Calculated properties

With r²SCAN+rVV10, we obtain for Cs2Gd6N2Te7 in C2/m an elastic stiffness C44 of 15.5 GPa, an elastic stiffness C55 of 19.7 GPa, an elastic stiffness C66 of 16.4 GPa, an elastic stiffness C15 of 1.5 GPa, an elastic stiffness C25 of 7.5 GPa and an elastic stiffness C35 of 6.8 GPa. Calculations on the 119Sn nuclear gamma resonance (NGR) spectrum of IrSn$_3$Sr in I4mm with r²SCAN yield a mean isomer shift δ with respect to CaSnO$_3$ or SnO$_2$ of 2.07 mm/s. Calculations on CuGa in P6/mmm with r²SCAN yield a position of the reflectivity dip of 650 nm and a dip reflectance of 68 %. Calculations on KZn(BH4)Cl2 in P21/m with r²SCAN yield a valence-band separation E$_{v1}$ − E$_{v2}$ of 0.07 eV. With r²SCAN, we obtain for IrPt$_2$Zn$_3$ in Cmmm a volume of 14 Å^3/atom. Calculations on B$_4$Os$_4$U in I4$_1$/acd with r²SCAN yield a U 6d PDOS at E$_F$ (states/eV/U atom) of 0.041, a U 5f PDOS at E$_F$ (states/eV/U atom) of 0.65, an Os 5d PDOS at E$_F$ (states/eV/Os atom) of 0.11 and a B 2p PDOS at E$_F$ (states/eV/B atom) of 0.026. Calculations on SrPd3AuIn in P-6m2 with r²SCAN yield a plasma energy of 4.65 eV, an rms band velocity at the Fermi level of 7.33 ×10⁵ m/s, a figure of merit ρ$_{0λ}$ of 17.7 ×10⁻¹⁶ Ω m², a min. plasma freq. of 3.37 eV, a plasma frequency along the direction where it is highest of 6.50 eV and a resistivity–mean free path product along the best axis of 10.3 ×10⁻¹⁶ Ω m². With r²SCAN+U, we obtain for HgO$_6$PuRu in C2/c a magnitude of m$_s$(Pu) with SOC of 2.60 μ_B and a magnitude of m$_s$(Ru) with SOC of 1.40 μ_B. With r²SCAN, we obtain for GeLa$_2$Zn$_5$ in Cmcm an elastic stiffness C11 of 142 GPa, an elastic stiffness C12 of 43.2 GPa, an elastic stiffness C13 of 47.7 GPa, an elastic stiffness C22 of 136 GPa, an elastic stiffness C23 of 31.4 GPa and an elastic stiffness C33 of 155 GPa. Calculations on O$_{16}$Sr$_2$Ti$_7$ in R-3 with r²SCAN yield a band gap pressure coefficient of 13.4 meV/GPa, a calculated band gap volume deformation potential of -2.78 eV, a calculated dE_g^dir/d ln V of -3.19 eV and a bulk modulus B of 207 GPa. Calculations on AgAu5Sn in C2/c with r²SCAN yield a g(E$_F$) of 0.25 per eV per atom. With r²SCAN, we obtain for PtSnY$_2$ in P2$_1$/m an imaginary part of the interband dielectric function at 0.5 eV of 31, an imaginary part of the interband dielectric function at 0.75 eV of 23, an imaginary part of the interband dielectric function at 1 eV of 30, an imaginary part of the interband dielectric function at 1.25 eV of 30, an imaginary part of the interband dielectric function at 1.5 eV of 25 and an imaginary part of the interband dielectric function at 2 eV of 18.